compound & space group & case & method & remark & result \\
\hline
Ru2AgCu3 & Amm2 & - & AM05 & - & calculated band-gap energy 0.00 eV \\
PdNiMgSrSi$_2$ & P2/m & - & DFT-r2SCAN & - & D(E) averaged from about 0.4 eV below to about 0.4 eV above E$_F$ 0.413 states/eV per atom \\
C$_3$S$_2$ & Cmce & - & TASK & doubtful & harmonic mean of the directional hole effective masses 1.088 m_0 \\
SnGe$_4$S$_3$Te$_2$ & R3m & +0.8% biaxial strain in the (0001) plane & DFT-PBEsol & doubtful: the gap is so narrow that the bands may be inverted & effective mass of electrons 0.13 m_0 \\